BiRhS (P213), vacant Bi site
functional: HSE06
(+2/+1) defect level above the top of the valence band: 0.03 eV
(+2/+1) defect level below the bottom of the conduction band: 0.91 eV
(+1/0) defect level above the top of the valence band: 0.34 eV
(+1/0) defect level below the bottom of the conduction band: 0.60 eV

zinc-blende GaAs (F-43m), interstitial O
functional: HSE06
remark: further charges may be stable
(0/−2) defect level above the top of the valence band: 1.23 eV
(0/−2) defect level below the bottom of the conduction band: 0.12 eV

BaLa2O5Pt (P4/mbm), Ba-on-La antisite defect
functional: r2SCAN with HSE06 band edges
remark: further charges may be stable
(0/−1) defect level above the top of the valence band: 0.59 eV
(0/−1) defect level below the bottom of the conduction band: 3.08 eV

S3SbY (P21/m), vacant Sb site
functional: HSE06
remark: further charges may be stable
(+1/−3) defect level above the top of the valence band: 0.60 eV
(+1/−3) defect level below the bottom of the conduction band: 0.79 eV